Simulation summary

Within r2SCAN-D4/SMD//B3LYP-D4 with 12 explicit outer waters, ligand exchange in water ([Mn(CH₂N₅)(H₂O)₅]⁺ + CH₂N₅⁻ ⇄ [Mn(CH₂N₅)₂(H₂O)₄] + H₂O) (ligand, in any protonation state: 5-aminotetrazolate) (remark: the same calculation in ωB97M-V/SMD missed its lab check; the method's mean absolute error on like measurements is 2.9 log units) is found to have a log₁₀ K_bind (25 °C) of 1.6.

The reaction Si-N + CH3OH → Si-OCH3 + H-N of one molecule with one Si-N bond in amorphous SiOCN network in which 11% of the atoms are hydrogen (simulation cell Si₄₀O₄₀N₁₈C₁₀H₁₄) (for one 1.74 Å bond between the attacked Si (bound to 1 O, 3 N) and the leaving N (bound to 3 Si, at 110° and 115° to the bond), selected for a low-energy transition state) was studied in r2SCAN+rVV10 (remark: the glass is a bond-switching model; the attacked bond doesn't fully break), where its ZPE(TS) − ZPE(free gas) − ZPE(empty glass) equals -0.07 eV and its zero-point energy correction to the reaction energy (relative to the free gas and the empty glass) equals 0.06 eV.

the elementary step *CH₃C(CH₂)NCHCH → *CH₂C(CH₂)NCHCH + *H on the Ni/Si-terminated (010) facet of NiSi in the cell setting with b < a < c was studied in optB88-vdW//rev-vdW-DF2 (remark: the same calculation in rev-vdW-DF2 missed its lab check), where its E_TS − E_IS, with the adsorbed reactant as initial state equals 0.80 eV.

One impact of a neutral 25 eV Ar atom on α-quartz SiO2(0001) with 9.7 geminal silanols per nm², after adding 2.8 HCl per nm² (incident along the normal, on a line that passes 1.88 Å from Cl 2.1 Å above the top and 0.48 Å from H 0.6 Å above the top, slab at 0 K) was studied in r2SCAN (remark: not checked against measurements; one trajectory, not a mean; too near zero to tell its sign), where its E(relaxed slab) + E(departed species at rest) − E(initial slab) − E(free projectile) equals 0.56 eV.

Bi_{Be} in wurtzite beryllium oxide (P6₃mc) (atoms exchanged with reservoirs of the pure elements) was studied in rev-vdW-DF2 with HSE06 band edges (remark: not converged with the cell's size; not checked against measurements), where its defect formation enthalpy with the Fermi energy at midgap equals 11.21 eV and its thermodynamically stable charge state at E_F = E_VBM + E_g/2 equals 1 e.

Within PBEsol ΔSCF on r2SCAN+rVV10 geometries, a surface Al atom (bonded to 4 O, and to Cl of the adsorbate; 1.0 Å below the adsorbate-free surface's top heavy atom) beside intact adsorbed BCl3 on clean amorphous Al₂O₃ surface (at a coverage of 0.90/nm²) (remark: its lab check passed, but had no case like this; one small patch, and a learned potential made the glass; at best metastable, as a reacted form is lower; a bond of the surface opens) is found to have an Al 2p3/2 relative binding energy (substrate line set to zero) of 0.87 eV.

Within HSE06 on r2SCAN geometries, an H atom (neighbours Zn at 1.62 Å (which has 3 O), Zn at 1.66 Å (3 O), In at 2.37 Å (4 O); nearest O at 2.86 and 2.90 Å) at an O vacancy holding one H (charge -1; as H on metal; the missing O was bonded to 1 In, 1 Ga and 2 Zn; nearest metals In at 2.0 Å, Zn at 2.0 Å, Zn at 2.1 Å, Ga at 2.2 Å and Zn at 3.4 Å) in amorphous phase of In-Ga-Zn-O with 1:1:2 cation stoichiometry (remark: such values missed their lab check, which had only other elements; a learned potential made the glass; metals trap two of the electrons, and in HSE06 such forms are almost never as stable as charge +1; the sign means little, as η is near 1) is found to have a C_Q(²H) of 0.057 MHz and a quadrupole asymmetry parameter η of 0.96.

The ligand transfer F* + SiFCl3 → Cl* + SiF2Cl2, which hands Cl to a top La atom (originally bonded to 9 F) on (0001) LaF₃ surface (surface area of 1.33 nm² per cell) was studied in ωB97M-V//r2SCAN+rVV10 (remark: r2SCAN+rVV10 missed its lab check on barriers; a lower path may exist; a more strongly bound state lies off this path; other bonds change too), where its overall barrier including desorption (largest rise from any state to a later one) equals 0.47 eV.

Within ωB97M-V//r2SCAN+rVV10, the reaction Hf(OH)* + 3 F* → Hf vacancy + HfF3(OH)(g) at a top Hf atom (originally bonded to 6 F; already out on the surface, 6.3 Å from its lattice site) on fluorinated (-111) surface of monoclinic HfO₂ with 18.3 F atoms per nm² (reconstructed surface, 1.31 nm² cell) (remark: not checked against measurements; the surface has many rebuilt forms, and lower ones may exist; the surface is metastable, as it has a lower form) is found to have an energy to desorb the etch product of 2.70 eV.

Within HSE06 on r2SCAN geometries, an O atom (bonded to 2 In and 2 Zn; 2.66 Å from the defect) at interstitial H (charge -1; as H on metal; nearest metals In at 1.9 Å, In at 2.0 Å, In at 2.9 Å, Zn at 3.1 Å and Zn at 3.4 Å) in a-InZnO (In:Zn = 5:1) (remark: such values missed their lab check; a learned potential made the glass; usually not the lowest form at this charge) is found to have a nuclear quadrupole coupling constant C_Q of ¹⁷O of -1.92 MHz.

The band of the symmetric N-H stretch of weakly hydrogen-bonded NH2 bonded to Si (one mode per cell) at the reacting site after the step N-H* + Hf(NMe2)4 → N-Hf(NMe2)3* + HNMe2 on amorphous Si₃N₄ with surface NH₂ (4.3 nm⁻²) and NH (4.3 nm⁻²) (in-plane cell area of 1.2 nm²) was studied in PBEsol (remark: one small patch, and a learned potential made the glass; the product may have lower forms), where its average interatomic distance in the bonds that stretch equals 1.027 Å.

Within DD-PBE0 on HSE06 geometries, V_{Ga}-B_{Ga} in cubic gallium arsenide (charge -2, spin 1/2, about Cs symmetry, nucleus: As with 3 Ga at 2.42 to 2.45 Å, 3.78 Å from the atom with the most spin, mean of 2 alike) (remark: the isotropic part lacks core polarization) is found to have an isotropic part of the ⁷⁵As hyperfine interaction of 118 MHz and a ⁷⁵As dipolar hyperfine coupling A_dip (A∥ = A_iso + 2A_dip) of 14.2 MHz.